## a parallel bilayer of BN in Ab Ab stacking, under a vertical pressure of 4 GPa, sites lettered from the bottom, anions in capitals
HSE06-D3(BJ) on r2SCAN+rVV10 geometries results
remark: not checked against measurements; sensitive to the layer spacing, which this method didn't relax
energy (enthalpy) relative to Ab Bc stacking: 57.16 meV per unit cell